crystal; space group; system; functional; energy cost of the most favourable interchange of one beryllium atom and one zinc atom [eV]
Zn₃BeTe₄; I4̄2m; elements: Be and Zn; DFT-r2SCAN; 0.05